{"formula": "YCo2NiB", "sg": "P4/mmm", "case": "on the lattice of YRh2NiB", "xc": "HSE", "remark": "doubtful", "lowest optical phonon frequency at Γ (imaginary shown as negative) [1/cm]": 56.42}
{"formula": "Mg₂GeO₄", "sg": "Fd3̄m, No. 227", "case": "+3% [001] uniaxial strain", "xc": "HSE", "lowest optical phonon frequency at Γ (imaginary shown as negative) [1/cm]": 195.9}
{"formula": "TiRhCoZn", "sg": "F4̄3m, No. 216", "case": "20 GPa", "xc": "PET-MAD-S 1.6 (machine-learned potential)", "lowest optical phonon frequency at Γ (imaginary shown as negative) [1/cm]": 260.3}
{"formula": "LiNbO3-type MgSiO₃", "xc": "r²SCAN", "lowest optical phonon frequency at Γ (imaginary shown as negative) [1/cm]": 288.7, "average lattice thermal conductivity at 300 K [W/(m K)]": 21.26, "lattice thermal conductivity perpendicular to the c axis at 300 K [W/(m K)]": 21.48, "κph ∥ c at 300 K [W/(m K)]": 20.83, "κl,avg (300 K, no isotope scattering) [W/(m K)]": 21.60, "experiment": "MgSiO3 (enstatite, Pbca): thermal conductivity = 4.5 W/(m K) (298 K, average of literature measurements, mostly 20-35 C), thermal conductivity = 4.47 W/(m K) (293 K)"}
{"formula": "AgCuAl2Te4", "sg": "I-4", "case": "+3% biaxial strain in the (100) plane", "xc": "r²SCAN", "lowest optical phonon frequency at Γ (imaginary shown as negative) [1/cm]": 46.23, "⟨ε∞⟩": 8.274, "static refractive index n(0) averaged over directions": 2.877}
{"formula": "D022 NbPd₃", "xc": "rev-vdW-DF2", "lowest optical phonon frequency at Γ (imaginary shown as negative) [1/cm]": 150.9}
{"formula": "beta-AgAlO₂", "xc": "GGA-PBEsol", "lowest optical phonon frequency at Γ (imaginary shown as negative) [1/cm]": 46.22}
{"formula": "Au₃NbTe₄", "sg": "P4̄3m, No. 215", "case": "(110) biaxial strain, ε = -1%", "xc": "r²SCAN", "lowest optical phonon frequency at Γ (imaginary shown as negative) [1/cm]": 35.31, "⟨ε∞⟩": 9.880, "static refractive index n(0) averaged over directions": 3.143}
{"formula": "ordered Ga₀.₇₅Al₀.₂₅N", "sg": "R3m, No. 160", "case": "uniaxial [112̄0] strain of +1.6%, laterally clamped", "xc": "GFN1-xTB (tight binding)", "lowest optical phonon frequency at Γ (imaginary shown as negative) [1/cm]": 74.13}
{"formula": "Ti2Ir3Al", "sg": "P4/mmm", "xc": "r²SCAN", "lowest optical phonon frequency at Γ (imaginary shown as negative) [1/cm]": 67.69}
{"formula": "LaCo₄Al₃", "sg": "R3̄m, No. 166", "case": "at the lattice parameters of LaPt₄Al₃", "xc": "PET-OMat-S (machine-learned potential)", "lowest optical phonon frequency at Γ (imaginary shown as negative) [1/cm]": 49.60}
{"formula": "MgZn₂Se₂Te", "sg": "Imm2, No. 44", "xc": "GGA-PBEsol", "lowest optical phonon frequency at Γ (imaginary shown as negative) [1/cm]": 51.35, "average lattice thermal conductivity at 300 K [W/(m K)]": 8.469, "κl,avg (300 K, no isotope scattering) [W/(m K)]": 8.788}
{"formula": "In2GaAsSb2", "sg": "P3m1", "xc": "GGA-PBEsol", "lowest optical phonon frequency at Γ (imaginary shown as negative) [1/cm]": 24.04}
{"formula": "Al₃Ga₂Sb₂As₃", "sg": "Cm, No. 8", "xc": "PET-OMAD-S (machine-learned potential)", "lowest optical phonon frequency at Γ (imaginary shown as negative) [1/cm]": 52.45}
{"formula": "tetragonal BaWO₄", "case": "[110], [001] shear strain component = +2.4%", "xc": "PET-OMat-S (machine-learned potential)", "lowest optical phonon frequency at Γ (imaginary shown as negative) [1/cm]": 57.92}
{"formula": "Mn2FeGa", "sg": "P4/mmm", "xc": "HSE", "remark": "doubtful: it relaxed to a cell whose proportions differ from the given one's by over 8%", "lowest optical phonon frequency at Γ (imaginary shown as negative) [1/cm]": 155.3}
{"formula": "1T-PtS2", "sg": "P-3m1", "case": "+1.12% shear strain between [1-100] and [0001]", "xc": "rev-vdW-DF2", "lowest optical phonon frequency at Γ (imaginary shown as negative) [1/cm]": 292.4}
{"formula": "InAl₇As₅Bi₃", "sg": "R3m, No. 160", "xc": "PET-OMat-S+D3(BJ) (machine-learned potential)", "lowest optical phonon frequency at Γ (imaginary shown as negative) [1/cm]": 21.55}
{"formula": "AgGa₂SbTe₂", "sg": "I4̄m2, No. 119", "xc": "DFT-LDA", "lowest optical phonon frequency at Γ (imaginary shown as negative) [1/cm]": 34.96}
{"formula": "4Hb-TaS2", "sg": "P63/mmc", "case": "-0.75% biaxial strain in the (11-20) plane", "xc": "r2SCAN+D3(BJ)", "lowest optical phonon frequency at Γ (imaginary shown as negative) [1/cm]": 20.72}
{"formula": "Ba₂ZnSeO₆", "sg": "Fm3̄m, No. 225", "xc": "HSE", "lowest optical phonon frequency at Γ (imaginary shown as negative) [1/cm]": 122.7}
{"formula": "ZrTi₂Se₆", "sg": "R3̄, No. 148", "case": "(0001) biaxial strain, ε = +1.5%", "xc": "GFN1-xTB (tight binding)", "remark": "doubtful: it relaxed to a cell whose proportions differ from the given one's by over 8%", "lowest optical phonon frequency at Γ (imaginary shown as negative) [1/cm]": 76.37}
{"formula": "Ba2CaSe3", "sg": "P-3m1", "xc": "SevenNet-l3i5 (machine-learned potential)", "lowest optical phonon frequency at Γ (imaginary shown as negative) [1/cm]": 54.15}
{"formula": "RbReCl6", "sg": "R-3", "case": "+1% biaxial strain in the (10-10) plane, other dimensions held", "xc": "GGA-PBEsol", "lowest optical phonon frequency at Γ (imaginary shown as negative) [1/cm]": 36.29}
{"formula": "Ru₆ZnSi", "sg": "P4/mmm, No. 123", "xc": "HISS", "lowest optical phonon frequency at Γ (imaginary shown as negative) [1/cm]": 94.20}
{"formula": "ZnSnO3", "sg": "Amm2", "xc": "rigid-ion Morse (force field)", "lowest optical phonon frequency at Γ (imaginary shown as negative) [1/cm]": -56.90}
{"formula": "Ir₃PtSi₄", "sg": "P4/mmm, No. 123", "xc": "PET-OMAD-S (machine-learned potential)", "lowest optical phonon frequency at Γ (imaginary shown as negative) [1/cm]": 26.83}
{"formula": "CdZn3Se4", "sg": "R3m", "case": "+1.2% biaxial strain in the (11-20) plane", "xc": "Stillinger-Weber (force field)", "lowest optical phonon frequency at Γ (imaginary shown as negative) [1/cm]": 49.10}
{"formula": "Sc2InN3", "sg": "Immm", "case": "at 15 GPa", "xc": "PET-OMat-S (machine-learned potential)", "lowest optical phonon frequency at Γ (imaginary shown as negative) [1/cm]": 158.9, "average lattice thermal conductivity at 300 K [W/(m K)]": 21.76, "κl,avg (300 K, no isotope scattering) [W/(m K)]": 21.79}
{"formula": "Sc3ZnAl2", "sg": "P4/mmm", "case": "+3% biaxial strain in the (110) plane", "xc": "HSEsol", "lowest optical phonon frequency at Γ (imaginary shown as negative) [1/cm]": 114.5}
{"formula": "AlNbO₄", "sg": "P2₁/c, No. 14", "xc": "GGA-PBEsol", "lowest optical phonon frequency at Γ (imaginary shown as negative) [1/cm]": -70.08, "⟨ε∞⟩": 5.384, "static refractive index n(0) averaged over directions": 2.320}
{"formula": "Ag₂CuAl₃", "sg": "P3m1, No. 156", "xc": "PET-MAD-S 1.6 (machine-learned potential)", "lowest optical phonon frequency at Γ (imaginary shown as negative) [1/cm]": 47.25}